Simulation summary

At the PBEsol+U level, HgCoC4N4S4 [C2] shows a highest spin moment of any atom of 2.680 μB. At the r2SCAN+rVV10 level, HNiOCl(11-20) surface [P63mc] (6.6 Å film) shows a highest spin moment of any atom of 1.652 μB. According to HSE06, MgGaVS3Se [Cm] has a highest spin moment of any atom of 1.895 μB and a median ħω of optical transitions of 6.888 eV. According to r2SCAN+rVV10, Bi_Mo in epsilon-molybdenum trioxide (25% Bi) (remark: doubtful: differences from other cells or methods may come from unequal k-meshes, smearings or other settings) has a highest spin moment of any atom of 0.880 μB. At the r²SCAN level, a neutral Sr vacancy (site 2 of 3) in Sr6Sn2O [P21/c] (36-atom cell) shows a highest spin moment of any atom of 0.024 μB. At the LDA level, Rb2MnI6 [Fm-3m] (remark: doubtful: the moment doesn't fit the electron count, so bands are partly filled on this k-mesh) shows a highest spin moment of any atom of 3.383 μB. According to PBEsol, CaMnF6 [P312] has a highest spin moment of any atom of 2.481 μB. At the r²SCAN level, BaVF6(11-20) surface [R-3m] (7.4 Å film) shows a highest spin moment of any atom of 0.824 μB. At the PBEsol level, a substitutional vanadium impurity at the Ti site in CaTiF6 (calcium hexafluorotitanate) [R-3] (1 in 4) shows a highest spin moment of any atom of 0.949 μB. According to r2SCAN+rVV10, OsClBr3 [Cc] has a highest spin moment of any atom of 1.177 μB. According to HSE06, Ca2Cr3O8(110) surface [C2/m] (15.3 Å film) (remark: doubtful: the cells may be in different spin or electronic states, so their differences needn't come from the stated change) has a highest spin moment of any atom of 2.368 μB. At the HSE03 level, RbTiSe2 [C2/c] shows a highest spin moment of any atom of 0.878 μB. According to PBEsol+SOC, an atomically thin sheet of CoFCl [P21/m] (1 layer) has a highest spin moment of any atom of 2.576 μB and a largest single-atom μ_orb (magnitude) of 0.229 μB. At the PBEsol+U level, the (100) face of FeAsO4 (ferric arsenate) [Pmn21] (5.8 Å film) (remark: not the ground state) shows a highest spin moment of any atom of 4.143 μB. According to PBEsol, Cr_Si in orthorhombic barium metasilicate (1 in 8) (remark: doubtful: two programs disagree under PBEsol) has a highest spin moment of any atom of 1.500 μB. At the r²SCAN level, CsNiI3(10-10) surface [P63/mmc] (13.7 Å film) (remark: not the ground state) shows a highest spin moment of any atom of 1.442 μB.